Compound, Symmetry, System, Method, Remark, Result
wurtzite AlN with Zn on 4.17% of the cation sites and Ge on 4.17% of the cation sites, -, "stress-free, one quasi-random Al44Zn2Ge2N48 cell", r2SCAN+rVV10, -, average Bader charge of Ge 2.08 e
bixbyite diindium trioxide, -, "Ag replacing In, lowest-energy configuration for each charge state", HSE06, not checked against measurements, "change in defect formation energy at -1.5% volumetric strain under hydrostatic deformation, charge state 0 14 meV; change in defect formation energy at +1.5% volumetric strain under hydrostatic deformation, charge state 0 -18 meV; formation energy shift for q = 0 under -2% in-plane biaxial strain on (001), energetically preferred orientation -21 meV; formation energy shift for q = 0 under +2% in-plane biaxial strain on (001), energetically preferred orientation -95 meV; ΔE_form (-1% strain, uniaxial stress ∥ [110], q = 0, most stable orientation) -65 meV; ΔE_form (+1% strain, uniaxial stress ∥ [110], q = 0, most stable orientation) -62 meV"
wet-etch cleavage of the Si-C bond of SiF₃-CH₂Cl by OH⁻ in water (cluster stand-in for an as-deposited or plasma-exposed low-k film), -, "extra explicit waters: 3, etchant: 1 M, mechanism: associative", r2SCAN-D4/SMD//B3LYP-D4, "this method missed its lab check; no saddle was found, so a constrained structure stands in for it; in ωB97M-V/SMD it lies below a neighboring minimum, so is no barrier from that side", free energy of TS1 (Si–O formation with H transfer) relative to the isolated reactants at 25 °C 27.3 kJ/mol
"β-Si₃N₄(0001), surface coverage 6.0 NH₂ nm⁻² and 6.0 NH nm⁻²", -, "reaction N-H* + HfI4 → N-HfI3* + HI (first ligand exchange), A = 1.50 nm² per surface cell", RPBE//r2SCAN+rVV10, r2SCAN+rVV10 missed its lab check on barriers; a lower path may exist, activation energy from the adsorbed state 0.71 eV
gaseous Mo(PhEt)(CO)2, -, name: dicarbonyl(ethylbenzene)molybdenum, binary-encounter-Bethe (BEB) theory on G0W0 levels//ωB97X-D3(BJ), not checked against measurements, total electron ionization cross section at 8 eV 0.779 Å²; total electron ionization cross section at 10 eV 2.27 Å²; total electron ionization cross section at 12 eV 3.88 Å²; total electron ionization cross section at 15 eV 7.13 Å²; total electron ionization cross section at 20 eV 14.0 Å²; total electron ionization cross section at 30 eV 23.9 Å²
"silanol-terminated SiO₂(101) in the α-cristobalite structure, αOH = 4.9 OH/nm² (single silanols only)", -, "reaction O-WF5* + H2 → O-WHF4* + HF (co-reactant's ligand exchange; following O-H* + WF6 → O-WF5* + HF; the grafted W is bonded to one O of the surface), A = 1.63 nm² per surface cell", r2SCAN+rVV10, -, Bader charge of the reacting W atom at the transition state 3.28 e; Bader charge of the reacting F atom at the transition state -0.68 e
interstitial F at the Σ9 (221)[1-10] symmetric tilt grain boundary in fluorite CoSi2, -, Γ = 1/1.27 atoms/nm², r²SCAN, "not checked against measurements; the two sides sheared, so it depends on the coverage", "segregation energy from its most stable form, which pushes one Co off its site into an interstice, in bulk CoSi2 (negative if bound) (most stable site) -0.38 eV"
ordered Ga₀.₈₇₅Al₀.₁₂₅As, F4̄3m, "Na at an interstitial site, ordered compound, μi set to the pure elements", rev-vdW-DF2 with HSE06 band edges, a lower state may be missing; not checked against measurements, defect formation energy with EF halfway between the VBM and CBM 0.74 eV; favoured charge state with the Fermi energy at the middle of the band gap 1 e
tungsten monocarbide, P6̄m2, "copper atoms randomly occupying tungsten lattice sites, defect-to-lattice-site ratio 2.9:100, corresponding to 6% of the tungsten positions", PBEsol, -, typical Cu–Cu nearest-neighbor distance 5.17 angstrom; typical nearest-neighbor distance from Cu to W 2.75 angstrom; typical nearest-neighbor distance from Cu to C 2.22 angstrom; typical W–W nearest-neighbor distance 2.82 angstrom; typical nearest-neighbor distance from W to C 2.14 angstrom; typical C–C nearest-neighbor distance 2.78 angstrom
Ga-Zn-O in the amorphous phase (Ga:Zn at. ratio 5:1), -, "Zn atom (bonded to 4 O; 2.97 Å from the defect) at interstitial H (charge -1; as a hydroxyl; nearest metals Zn at 2.2 Å, Ga at 2.6 Å, Ga at 2.7 Å, Ga at 2.8 Å and Ga at 2.9 Å)", r²SCAN, "not checked against measurements; a learned potential made the glass; metals trap two of the electrons; includes a lasting rearrangement of the glass; without the cell's charged background, about 0.2 eV higher per unit of positive charge; with the core hole its sign may differ", Zn 1s BE shift (initial state only) vs. mean Zn BE of the defect-free film -0.14 eV; initial-state chemical shift of the Zn 1s XPS binding energy from the same atom's defect-free value 0.10 eV
Si–O bond cleavage in Si(OH)F₂-OSiH₃ (a cluster model of SiO₂) by OH⁻ in aqueous solution, -, "etchant at 1 mol/L, no additional explicit waters, associative path", ωB97M-V/SMD//B3LYP-D4, "this method missed its lab check; with so few waters the separated reactants lie too high, so the etchant seems too reactive", "ΔGRC relative to isolated reactants (T = 25 °C) -84.3 kJ/mol; free energy of TS1 (Si–O formation with H transfer) relative to the isolated reactants at 25 °C -14.0 kJ/mol; ΔGIM relative to the sum of the isolated reactants (adduct intermediate, T = 25 °C) -112.6 kJ/mol; G_rel(TS2) at 25 °C (Si–O bond rupture, isolated reactants = 0) -43.3 kJ/mol; Gibbs energy ΔG of the post-reactive complex relative to the reactants at infinite separation (25 °C) -74.6 kJ/mol"
4-layer stack of MoSi2N4 in AbBcBbA BcCaCcB CaAbAaC BcCaCcB stacking, -, "atomic planes listed from the bottom, A/B/C for anions and a/b/c for cations", r2SCAN+rVV10, -, lattice const. (fixed to the 1L value) 2.891 angstrom
solid Ti(C9H27Si4)(NMe2)3 (C9H27Si4 has SMILES C[Si](C)(C)[Si-]([Si](C)(C)C)[Si](C)(C)C), -, "molecular solid, R3c, 2 f.u. per primitive cell, assumed isostructural with the hafnium analogue", PBE0-D4//rev-vdW-DF2, "the same calculation in rev-vdW-DF2 missed its lab check on differences between like compounds; melting and decomposition are ignored; this method overstates metal-organics' vapor pressures, on average over tenfold", log₁₀(P_sat/Pa) at 25 °C -1.6; log₁₀(P_sat/Pa) at 150 °C 3.9; log₁₀(P_sat/Pa) at 200 °C 5.3; log₁₀(P_sat/Pa) at 250 °C 6.4; sublimation temperature at 1 Torr vapor pressure 372 K
reaction OH* → H* + O* on Al/Rh-terminated RhAl(110) precovered with 5.9 Al(CH3) per nm², -, in-plane cell area 1.01 nm², harmonic transition-state theory on RPBE//rev-vdW-DF2, "an adsorbed state may be short-lived; the layer rearranges into a higher form than its reference, and a lower one may exist; only an estimate, as no saddle converged", "log10 of the reverse rate constant in s⁻¹ at 300 °C, per site at unit coverages 8.7"
InGaZnO₄ in the R3m structure with 11.1% As occupancy of the In positions (dopant density 1.4×10²¹ cm⁻³), -, "layered Ga/Zn ordering, periodically repeated neutral impurities of Cs symmetry, r2SCAN lattice of the pure host crystal, spin-orbit coupling not included", TASK on r2SCAN geometries, "not checked against measurements; another form is close in energy, and other methods may prefer it", "VBM energy of the doped crystal relative to the pristine VBM, after alignment at the host cores 0.011 eV; band-unfolding weight of the VBM state 98 %; percentage contribution of arsenic to the valence band maximum (VBM) 0.0 %"
diamond cubic elemental silicon, -, "complex formed by a substitutional As dopant and Ni at an interstitial site, total magnetic moment 0 μB for q = +1 and 1 μB for q = 0", HSE06, the pair isn't bound at some charges; depends on the cell's size, donor level (+/0) above Ev 1.11 eV; donor level (+/0) below Ec 0.03 eV